First-principles data

[optB88-vdW//r2SCAN+rVV10] bare TiN(100), reaction CH3O3S* → CH3O2S* + O* at a full inhibitor layer of methanesulfonic acid (bound by MeSO3H → CH3SO3* + ½ H2; 5.6 per nm²), 1.78 nm² cell (remark: r2SCAN+rVV10 missed its lab check on layers' densities and losses; the products may lie far above their lowest places): E_rxn, adsorbed final state = 1.37 eV
[transition-state theory on rev-vdW-DF2//r2SCAN+rVV10] bare Cu(111), reaction HfCp(NMe2)3 → Hf(C5H5)(NMe2)2* + NMe2* (HfCp(NMe2)3 = (cyclopentadienyl)tris(dimethylamido)hafnium) at a full inhibitor layer of thiophene (bound by thiophene → C4H3S* + ½ H2; 4.7 per nm²), less one molecule per cell,, 1.48 nm² cell, gas at 10 Pa (remark: not checked against measurements; a surface atom is drawn up, over an unknown barrier; an unconfirmed saddle; the inhibitors move aside, over an unknown barrier; the product can fall back, so it assumes a further step that takes 1 s; with estimated vibrations): common logarithm of the net per-site reaction rate in s⁻¹ at 150 °C, competition from other reactions ignored = -31.8, common logarithm of the net per-site reaction rate in s⁻¹ at 250 °C, competition from other reactions ignored = -29.0, common logarithm of the net per-site reaction rate in s⁻¹ at 350 °C, competition from other reactions ignored = -27.1
[HSE06-D3(BJ)//r2SCAN+rVV10] non-crystalline HfO₂ with 6.7 surface OH groups per square nanometer, (cyclopentadienyl)trimethoxohafnium adsorbed on a full inhibitor layer of aniline (bound by aniline + OH* → C6H6N* + H2O; 4.2 per nm²), 1.19 nm² supercell (remark: not checked against measurements; one patch of a glass that a learned potential made): non-dissociative adsorption energy (negative if bound) = -0.74 eV
[transition-state theory on rev-vdW-DF2//r2SCAN+rVV10] bare W(110), reaction C4H11OSi* → CH3* + C3H8OSi* at a full inhibitor layer of methoxytrimethylsilane (bound by SiMe3(OMe) → SiC4H11O* + ½ H2; 2.7 per nm²), 1.48 nm² cell (remark: r2SCAN+rVV10 missed its lab check on layers' densities and losses; other bonds change too; some of the layer's molecules broke further as it was packed; the products may lie far above their lowest places; with estimated vibrations): log10 of the reverse rate constant in s⁻¹ at 250 °C = -11.3
[transition-state theory on HSE06-D3(BJ)//r2SCAN+rVV10] non-crystalline SiO₂ with 4.1 surface OH groups per square nanometer, reaction O-[C3H9Si]* + Cu(hfac)2 → O-Cu(hfac)* + [C3H9Si]hfac (Cu(hfac)2 = bis(hexafluoroacetylacetonato)copper) at a full inhibitor layer of (dimethylamino)trimethylsilane (bound by SiMe3(NMe2) + H* → SiC3H9* + C2H7N; 2.8 per nm²), lateral cell area 1.45 nm², under 10 Pa of gas (remark: not checked against measurements; crowded by its periodic images; one patch of a glass that a learned potential made; the slab has a lower form; with estimated vibrations): common logarithm of the net per-site reaction rate in s⁻¹ at 150 °C, competition from other reactions ignored = -27.9, common logarithm of the net per-site reaction rate in s⁻¹ at 250 °C, competition from other reactions ignored = -23.2, common logarithm of the net per-site reaction rate in s⁻¹ at 350 °C, competition from other reactions ignored = -19.9
[transition-state theory on r2SCAN+rVV10] bare Ru(0001) surface, bis(hexafluoroacetylacetonato)copper adsorbed on a full inhibitor layer of aniline (bound by aniline → C6H6N* + ½ H2; 1.9 per nm²), 1.57 nm² supercell (remark: not checked against measurements; with estimated vibrations): Arrhenius activation energy for molecular desorption (250 °C) = 2.43 eV, log10 of the frequency factor for molecular desorption in s⁻¹ at 250 °C = 21.3, log10(k_des/s⁻¹) for molecular desorption at 150 °C = -7.7, log10(k_des/s⁻¹) for molecular desorption at 250 °C = -2.1, log10(k_des/s⁻¹) for molecular desorption at 350 °C = 1.6
[r2SCAN+rVV10] amorphous MoO₃ with an OH density of 4.1 nm⁻², as a model of native Mo oxide, reaction MoCl5 → MoCl4* + Cl* at a full inhibitor layer of pyridine (bound by pyridine → C5H4N* + H*; 2.0 per nm²), less one molecule per cell,, 1.46 nm² supercell (remark: not checked against measurements; in the adsorbed product the ligand only bridges to the surface; one patch of a glass that a learned potential made): E(adsorbed products) − E(separated reactants) = -1.65 eV